Computed values

| Formula | System | Method | Remark | Result |
|---|---|---|---|---|
| hydroxylated monoclinic HfO2(-111), with 2.3 terminal OH and 2.3 bridging OH per nm² | surface O atom (bonded to 3 Hf, and to C of the adsorbate; 1.0 Å below the adsorbate-free surface's top heavy atom) beside intact adsorbed COS, coverage 0.76 per nm² | PBEsol ΔSCF on r2SCAN+rVV10 geometries | its lab check passed, but had no case like this; at best metastable, as a reacted form is lower | O 1s core-level binding energy (CLBE, from the surface's pre-adsorption vacuum level, aligned to one measured peak) 537.46 eV; binding energy offset of the oxygen 1s photoemission peak from the substrate's own peak 2.12 eV |
| Si(100)-(2×1), with one OH and one H on each dimer, and every OH on the same side of the row | surface O atom (bonded to 2 Si; 0.9 Å below the adsorbate-free surface's top heavy atom) beside reacted GeCl4 (split into Cl3Ge (on Si) and Cl (on Si)), coverage 0.85 per nm² | r2SCAN ΔSCF on r2SCAN+rVV10 geometries | its lab check passed, but had no case like this; the surface is metastable, as it has a lower form; includes a rearrangement of the slab; other products may be lower | O 1s core-level binding energy (CLBE, from the surface's pre-adsorption vacuum level, aligned to one measured peak) 535.68 eV |
| bare (0001)-oriented slab of hexagonal La2O3 | surface O atom (bonded to 4 La; 0.7 Å below the adsorbate-free surface's top heavy atom) beside intact adsorbed aniline, θ = 0.83 nm⁻² | HSE06 ΔSCF on r2SCAN+rVV10 geometries | its lab check passed, but had no case like this; a little less sure, as it converged slowly | O 1s core-level binding energy (CLBE, from the surface's pre-adsorption vacuum level, aligned to one measured peak) 532.93 eV |
| hydroxylated α-Al2O3(0001) termination with 15.3 μ-OH/nm² | surface O atom (bonded to H and 2 Al, and to Al of the adsorbate; donating 2 H bonds to O; level with the adsorbate-free surface's top heavy atom; one of 3 alike) beside intact adsorbed AlI3, θ = 0.73 nm⁻² | HSE06 ΔSCF on r2SCAN+rVV10 geometries | its lab check passed, but had no case like this | O 1s core-level binding energy (CLBE, from the surface's pre-adsorption vacuum level, aligned to one measured peak) 536.22 eV; binding energy offset of the oxygen 1s photoemission peak from the substrate's own peak 2.06 eV |
| α-cristobalite SiO2(101) slab with single (Q3) silanols at a coverage of 4.9 nm⁻² | surface O atom (bonded to H and Si, and to Sr of the adsorbate; 0.1 Å above the adsorbate-free surface's top heavy atom; one of 2 alike) beside reacted Sr(C5Me5)2 (split into C10H15Sr (on O) and C10H16 (with H from the slab, with no bond to the surface)), θ = 0.61 nm⁻² | PBEsol ΔSCF on r2SCAN+rVV10 geometries | its lab check passed, but had no case like this; other products may be lower | O 1s core-level binding energy (CLBE, from the surface's pre-adsorption vacuum level, aligned to one measured peak) 538.99 eV; binding energy offset of the oxygen 1s photoemission peak from the substrate's own peak 1.05 eV |
| amorphous InGaZnO4 with 6.9 OH groups/nm² | surface O atom (bonded to Ga, and to Ta of the adsorbate; 0.6 Å above the adsorbate-free surface's top heavy atom) beside the adsorbed product of the step O-H* + O-Ta(NtBu)(NEt2)2* → (O)2Ta(NtBu)(NEt2)* + HNEt2 (earlier: Ta(NtBu)(NEt2)3 binds at O-H and loses NEt2 as HNEt2), θ = 0.86 nm⁻² | HSE06 ΔSCF on r2SCAN+rVV10 geometries | its lab check passed, but had no case like this; one small patch, and a learned potential made the glass; the surface is metastable, as it has a lower form; the product may have lower forms | O 1s core-level binding energy (CLBE, from the surface's pre-adsorption vacuum level, aligned to one measured peak) 534.68 eV; binding energy offset of the oxygen 1s photoemission peak from the substrate's own peak 0.14 eV |
| bare In0.5Ga0.5As(110) | O atom (bonded to H and O, and to Ga of the surface) of intact adsorbed H2O2, coverage 0.69 per nm² | HSE06 ΔSCF on r2SCAN+rVV10 geometries | its lab check passed, but had no case like this; the alloy is an ordered stand-in; at best metastable, as a reacted form is lower; less sure, as electrons probably drifted into a level that the hole pulls down | O 1s core-level binding energy (CLBE, from the surface's pre-adsorption vacuum level, aligned to one measured peak) 538.87 eV |
| pristine monoclinic ZrO2(-111) | surface O atom (bonded to 2 Zr, and to Hf of the adsorbate; 0.1 Å above the adsorbate-free surface's top heavy atom) beside intact adsorbed HfI4, θ = 0.75 nm⁻² | HSE06 ΔSCF on r2SCAN+rVV10 geometries | its lab check passed, but had no case like this | O 1s core-level binding energy (CLBE, from the surface's pre-adsorption vacuum level, aligned to one measured peak) 535.29 eV; binding energy offset of the oxygen 1s photoemission peak from the substrate's own peak 0.11 eV |
| structurally distorted (100)-oriented cubic TaN with a bare surface | O atom (bonded to C, and to Ta of the surface) of intact adsorbed acetone, θ = 0.65 nm⁻² | PBEsol ΔSCF on r2SCAN+rVV10 geometries | its lab check passed, but had no case like this; the thin slab distorts; the surface is metastable, as it has a lower form; the slab is probably too thin, so it may be 0.4 eV off | O 1s binding energy (referenced to the Fermi level, calibrated to one measured line) 530.77 eV |
| hydroxylated wurtzite ZnO(0001), with 5.6 bridging OH per nm² | surface O atom (bonded to 2 H and Zn; donating 2 H bonds to O; 0.6 Å above the adsorbate-free surface's top heavy atom) beside intact adsorbed hexafluoroacetylacetone (enol), coverage 0.92 per nm² | HSE06 ΔSCF on r2SCAN+rVV10 geometries | its lab check passed, but had no case like this; the slab has an unscreened polarization field; the slab's own field lowers the top's lines by roughly 0.2 eV against the substrate's; a bond of the surface opens | O 1s core-level binding energy (CLBE, from the surface's pre-adsorption vacuum level, aligned to one measured peak) 535.74 eV; binding energy offset of the oxygen 1s photoemission peak from the substrate's own peak 2.63 eV |
| 0.5 ML O(3-fold hollow)/W(110)-(2×1) | surface O atom (bonded to 3 W, and to Mo of the adsorbate; 0.1 Å above the adsorbate-free surface's top heavy atom) beside reacted Mo(CO)6 (split into C5MoO5 (on O) and CO (on W)), θ = 0.88 nm⁻² | PBEsol ΔSCF on r2SCAN+rVV10 geometries | its lab check passed, but had no case like this; other products may be lower | O 1s binding energy (referenced to the Fermi level, calibrated to one measured line) 531.32 eV |
| clean (001) face of TiSi2 in the C54 structure | O atom (in C3CoO3; bonded to C, and to Ti of the surface; O-C 1.18 Å, O-surface Ti 2.43 Å) of reacted Co(CO)3(NO) (split into C3CoO3 (on Si and Ti), N (on Si and Ti) and O (on Si and Ti)), θ = 0.64 nm⁻² | RPBE ΔSCF on r2SCAN+rVV10 geometries | its lab check passed, but had no case like this; the thin slab distorts; the surface is metastable, as it has a lower form; other products may be lower | O 1s binding energy (referenced to the Fermi level, calibrated to one measured line) 532.65 eV |
| Si0.5Ge0.5(100) with OH and H coadsorbed at the Si and Ge sites, respectively, of every dimer, on alternate sides of the row | O atom (bonded to 2 Si of the surface) of reacted N2O (split into N2 (with no bond to the surface) and O (on Si)), θ = 0.82 nm⁻² | PBEsol ΔSCF on r2SCAN+rVV10 geometries | one random arrangement of the alloy; other products may be lower | O 1s core-level binding energy (CLBE, from the surface's pre-adsorption vacuum level, aligned to one measured peak) 535.67 eV |
| bare (100) face of MgO | surface O atom (bonded to 4 Mg, and to C of the adsorbate; 0.5 Å above the adsorbate-free surface's top heavy atom) beside intact adsorbed hexafluoroacetylacetone (enol), θ = 0.71 nm⁻² | PBEsol ΔSCF on r2SCAN+rVV10 geometries | its lab check passed, but had no case like this; at best metastable, as a reacted form is lower; a bond of the surface opens | O 1s core-level binding energy (CLBE, from the surface's pre-adsorption vacuum level, aligned to one measured peak) 536.22 eV; binding energy offset of the oxygen 1s photoemission peak from the substrate's own peak 2.18 eV |
| bare Cu(111) slab | O atom (bonded to C and Ti) of intact adsorbed Ti(OiPr)4, θ = 0.67 nm⁻² | PBEsol ΔSCF on r2SCAN+rVV10 geometries | its lab check passed, but had no case like this; the hole is probably overscreened in this small cell; a charge-transfer final state, so the main line may lie higher | O 1s binding energy (referenced to the Fermi level, calibrated to one measured line) 532.37 eV |
| bare (110) face of InP | O atom (in OH; bonded to H, and to In of the surface) of the adsorbed product of the step H2O → OH* + H* (H2O dissociates at a bond to H), θ = 0.68 nm⁻² | HSE06 ΔSCF on r2SCAN+rVV10 geometries | its lab check passed, but had no case like this; the product may have lower forms | O 1s core-level binding energy (CLBE, from the surface's pre-adsorption vacuum level, aligned to one measured peak) 534.51 eV |
| OH/H-terminated Ge(100)-(2×1) (one of each per dimer, all OH on the same side of the dimer row) | surface O atom (bonded to Ge, and to Si of the adsorbate; level with the adsorbate-free surface's top heavy atom) beside the adsorbed product of the step O-H* + Si2Cl6 → O-Si(SiCl3)Cl2* + HCl (SiCl3 = trichlorosilyl), θ = 0.78 nm⁻² | r2SCAN ΔSCF on r2SCAN+rVV10 geometries | its lab check passed, but had no case like this; the product may have lower forms | O 1s core-level binding energy (CLBE, from the surface's pre-adsorption vacuum level, aligned to one measured peak) 536.08 eV |
| amorphous Ta2O5 with 4.7 OH per nm² | surface O atom (bonded to H and Ta, and to Al of the adsorbate; 0.8 Å below the adsorbate-free surface's top heavy atom; one of 2 alike) beside the adsorbed product of the step O-H* + AlCl3 → O-AlCl2* + HCl, coverage 0.79 per nm² | PBEsol ΔSCF on r2SCAN+rVV10 geometries | its lab check passed, but had no case like this; one small patch, and a learned potential made the glass; the surface is metastable, as it has a lower form; the product may have lower forms | O 1s core-level binding energy (CLBE, from the surface's pre-adsorption vacuum level, aligned to one measured peak) 536.88 eV; binding energy offset of the oxygen 1s photoemission peak from the substrate's own peak 1.54 eV |
| hydroxylated anatase TiO2 (001) facet with 4.7 singly coordinated OH groups per nm² | surface O atom (bonded to Ti, and to Ti of the adsorbate; 0.4 Å above the adsorbate-free surface's top heavy atom) beside the adsorbed product of the step O-Ti(C5Me5)(OMe)2* + H2O → O-Ti(C5Me5)(OH)(OMe)* + MeOH (earlier: Ti(C5Me5)(OMe)3 binds at O-H and loses OMe as MeOH), θ = 0.78 nm⁻² | HSE06 ΔSCF on r2SCAN+rVV10 geometries | its lab check passed, but had no case like this; the real surface's full reconstruction is left out; the product may have lower forms | O 1s core-level binding energy (CLBE, from the surface's pre-adsorption vacuum level, aligned to one measured peak) 535.45 eV; binding energy offset of the oxygen 1s photoemission peak from the substrate's own peak -0.30 eV |
| hydroxylated bixbyite Y2O3(111) surface with 3.1 bridging OH groups per nm² | surface O atom (bonded to 3 Y, and to In of the adsorbate; 0.2 Å below the adsorbate-free surface's top heavy atom; one of 2 alike) beside the adsorbed product of the step O-H* + InMe3 → O-InMe2* + CH4, θ = 0.52 nm⁻² | r2SCAN ΔSCF on r2SCAN+rVV10 geometries | its lab check passed, but had no case like this; the product may have lower forms | O 1s core-level binding energy (CLBE, from the surface's pre-adsorption vacuum level, aligned to one measured peak) 533.15 eV; binding energy offset of the oxygen 1s photoemission peak from the substrate's own peak 0.26 eV; O 1s core-level shift excluding final-state screening, relative to the same line of the substrate 0.30 eV; O 1s XPS shift due to final-state effects, measured from the substrate's own peak -0.04 eV |
| bare Ti(0001) | O atom (in OH; bonded to H, and to 3 Ti of the surface) of reacted acetic acid (split into C2H3O (on Ti) and OH (on Ti)), coverage 0.84 per nm² | r2SCAN ΔSCF on r2SCAN+rVV10 geometries | its lab check passed, but had no case like this; other products may be lower | O 1s binding energy (referenced to the Fermi level, calibrated to one measured line) 532.82 eV |
| amorphous Al2O3 between W(110) electrodes with 6.2 more O per nm² | O atom (bonded to 3 Al at 1.75 to 1.80 Å; 2.4 Å from the defect's centre; 3.4 Å into the amorphous Al2O3 from the electrode's outer plane) at F on O's site (1.8 Å into the amorphous Al2O3 from the electrode's outer plane) in a stack | r2SCAN ΔSCF | atoms' shifts narrowly missed their lab check; one small model of the interface; the stack has a lower, rebuilt form; includes a wider rearrangement of the stack; atoms move off their sites; the oxide's binding energies are probably too high | O 1s BE (vs. EF, calibrated to one measured line) 531.55 eV |
| monoclinic HfO2(010) sandwiched between TiN(001) electrodes with an excess of 7.5 O atoms/nm² | O atom (bonded to 1 H at 0.99 Å, 1 Ti at 2.04 Å and 2 Hf at 2.25 to 2.51 Å; bonded to the added H; 2.2 Å into the monoclinic HfO2(010) from the electrode's outer plane) at interstitial H (2.1 Å into the monoclinic HfO2(010) from the electrode's outer plane) in a stack | r2SCAN ΔSCF | atoms' shifts narrowly missed their lab check; one small model of the interface; the oxide's binding energies are probably too high | O 1s BE (vs. EF, calibrated to one measured line) 531.18 eV |
| hydroxylated bixbyite In2O3(111) surface with 3.4 bridging OH groups per nm² | surface O atom (bonded to In, and to Zr of the adsorbate; 0.6 Å above the adsorbate-free surface's top heavy atom) beside the adsorbed product of the step O-H* + ZrCp(NMe2)3 → O-Zr(C5H5)(NMe2)2* + HNMe2, θ = 0.56 nm⁻² | PBEsol ΔSCF on r2SCAN+rVV10 geometries | its lab check passed, but had no case like this; the product may have lower forms | O 1s core-level binding energy (CLBE, from the surface's pre-adsorption vacuum level, aligned to one measured peak) 534.31 eV; binding energy offset of the oxygen 1s photoemission peak from the substrate's own peak 0.26 eV |
| bare Ta(110) slab | O atom (in C4O4W; bonded to C) of the adsorbed product of the step W(CO)5* → W(CO)4* + CO* (earlier: W(CO)6 dissociates at its bond to CO), θ = 0.81 nm⁻² | r2SCAN ΔSCF on r2SCAN+rVV10 geometries | its lab check passed, but had no case like this; the product may have lower forms; a charge-transfer final state, so the main line may lie higher | O 1s binding energy (referenced to the Fermi level, calibrated to one measured line) 532.03 eV |
| AlN(10-10) fully covered with Al-OH and N-H groups (one OH per top Al, one H per top N) | surface O atom (bonded to Al, and to Si of the adsorbate; level with the adsorbate-free surface's top heavy atom) beside the adsorbed product of the step O-H* + SiH3(NiPr2) → O-SiH3* + HNiPr2, θ = 1.08 nm⁻² | r2SCAN ΔSCF on r2SCAN+rVV10 geometries | its lab check passed, but had no case like this; the surface is metastable, as it has a lower form; the product may have lower forms | O 1s core-level binding energy (CLBE, from the surface's pre-adsorption vacuum level, aligned to one measured peak) 536.08 eV |